First-principles data

At the the study of adsorption in BEEF-vdW (on RPBE's structures) level, the (0001) facet of Ti9Ta3Pd2Au14C8 in P-3m1 (slab: large) shows a BEEF-vdW ensemble uncertainty in the H adsorption energy of 0.12 eV, a BEEF-vdW ensemble standard deviation of the OH adsorption energy of 0.21 eV and a standard deviation of E_ads(H) − E_ads(OH) over the BEEF-vdW ensemble of 0.21 eV.
According to the study of adsorption in BEEF-vdW (on RPBE's structures), the (001) surface of Nb10O23 in P-1 (slab: large) has a BEEF-vdW ensemble uncertainty in the H adsorption energy of 0.10 eV.
At the the study of adsorption in BEEF-vdW (on RPBE's structures) level, the (311) surface of C54 TiGe2 in Fddd (slab: large) shows a BEEF-vdW ensemble uncertainty in the H adsorption energy of 0.05 eV, a BEEF-vdW ensemble uncertainty in the N adsorption energy of 0.23 eV and a σ_BEEF-vdW(ΔE_ads(H) − ΔE_ads(N)) of 0.23 eV.
According to the study of adsorption in BEEF-vdW (on RPBE's structures), the (111) surface of Pt in Fm-3m has a BEEF-vdW ensemble uncertainty in the H adsorption energy of 0.13 eV, a BEEF-vdW ensemble standard deviation of the CO adsorption energy of 0.24 eV and a standard deviation of E_ads(H) − E_ads(CO) over the BEEF-vdW ensemble of 0.15 eV.
According to the study of adsorption in BEEF-vdW (on RPBE's structures), the (0001) facet of D024 HfPd3 has a BEEF-vdW ensemble uncertainty in the H adsorption energy of 0.12 eV, a BEEF-vdW ensemble standard deviation of the CO adsorption energy of 0.12 eV and a standard deviation of E_ads(H) − E_ads(CO) over the BEEF-vdW ensemble of 0.12 eV.
According to the study of adsorption in BEEF-vdW (on RPBE's structures), the (001) facet of TiNbPt3 in I4mm (slab: large) has a BEEF-vdW ensemble uncertainty in the H adsorption energy of 0.10 eV.
According to the study of adsorption in BEEF-vdW (on RPBE's structures), the (114) surface of MgPd2In in I4/mmm (slab: large) has a BEEF-vdW ensemble uncertainty in the H adsorption energy of 0.09 eV, a BEEF-vdW ensemble standard deviation of the CO adsorption energy of 0.12 eV and a standard deviation of E_ads(H) − E_ads(CO) over the BEEF-vdW ensemble of 0.09 eV.
At the the study of adsorption in BEEF-vdW (on RPBE's structures) level, the (102) facet of Cu3SbTe4 in I-42m (slab: large) shows a BEEF-vdW ensemble uncertainty in the H adsorption energy of 0.08 eV, a BEEF-vdW ensemble standard deviation of the CO adsorption energy of 0.11 eV and a standard deviation of E_ads(H) − E_ads(CO) over the BEEF-vdW ensemble of 0.12 eV.
According to the study of adsorption in BEEF-vdW (on RPBE's structures), the (11-20) facet of ZrRu4Ga3 in R-3m has a BEEF-vdW ensemble uncertainty in the H adsorption energy of 0.07 eV, a BEEF-vdW ensemble standard deviation of the CO adsorption energy of 0.18 eV and a standard deviation of E_ads(H) − E_ads(CO) over the BEEF-vdW ensemble of 0.13 eV.
According to the study of adsorption in BEEF-vdW (on RPBE's structures), the (001) facet of Ti3NbGaGe7 in Pmm2 has a BEEF-vdW ensemble uncertainty in the H adsorption energy of 0.08 eV, a BEEF-vdW ensemble uncertainty in the N adsorption energy of 0.35 eV and a σ_BEEF-vdW(ΔE_ads(H) − ΔE_ads(N)) of 0.31 eV.
At the the study of adsorption in BEEF-vdW (on RPBE's structures) level, the (001) facet of Sc2ZrRu2Ag2 in I4/mmm (slab: large) shows a BEEF-vdW ensemble uncertainty in the H adsorption energy of 0.11 eV, a BEEF-vdW ensemble standard deviation of the CO adsorption energy of 0.06 eV and a standard deviation of E_ads(H) − E_ads(CO) over the BEEF-vdW ensemble of 0.12 eV.
At the the study of adsorption in BEEF-vdW (on RPBE's structures) level, the (112) surface of Ti2CuAuSi2 in Immm shows a BEEF-vdW ensemble uncertainty in the H adsorption energy of 0.06 eV.